Simulation summary

[PET-OMat-S+D3(BJ) (machine-learned potential)] ordered In0.8Al0.2As (space group Cm), V_In× (site 2 of 4), 30-atom cell, μ_i = μ_i(pure element): formation energy = 2.90 eV
[DFT (PBEsol)] Sn2CGe (space group P63mc): volume = 21.8 Å³ per atom
[DFT (PBEsol)] ordered Hf0.5Ti0.5S2 (space group Pc), (010) slab, 17.9 Å thick film (remark: doubtful: it includes the strain energy of another functional's geometry): surface energy = 0.48 J/m²
[PBE+D3(BJ)] In4P2AsSb (space group R3m), V_P× (site 2 of 2), 32-atom cell, μ_i = μ_i(pure element) (remark: doubtful: it includes the strain energy of another functional's geometry): formation energy = 2.13 eV